First-principles data

formula; space group; case; theory; remark; average distance between the defect C atom and 2 neighboring C atoms [angstrom]
cubic C (carbon); Fd-3m; Sn–C complex (Sn_C–C_i), defect charge -1, Cs point symmetry; PBEsol at r2SCAN's lattice; the defect has a further local mode, which wasn't calculated; 1.351